| Formula | Case | Functional | Remark | Energy relative to AbC AccA stacking [meV per unit cell] | Interlayer distance between facing atomic planes [Å] |
|---|---|---|---|---|---|
| bilayer of GaSe-type GaInS2 (S-Ga-In-S from the bottom) on SnSe2 in AbC CbbC stacking | stacking listed bottom to top, anions in uppercase, layers strained to a common in-plane lattice constant | optB86b-vdW | not checked against measurements; sensitive to the choice of valence shells | 72.50 | 3.723 |